First-principles data

Crystal	Symmetry	Functional	Remark	Enthalpy of mixing ΔH_mix from the C2 end members YLuBi2O8 and YLuSb2O8 [meV atom⁻¹]
monoclinic YLuBiSbO8	C2	DFT (LDA)	doubtful: it includes the strain energy of another functional's geometry	6.179